Task: estimate the DFT-r2SCAN result for Ho14Si4As13 (P-3m1) (face: (0 1 10), element: Si).
Answer: (0 1 10) surface energy (lowest-energy termination) 0.74 J/m², (0 1 10) work function for the energetically most favorable termination 3.92 eV and proportion of silicon on the (0 1 10) face viewed from above 12 %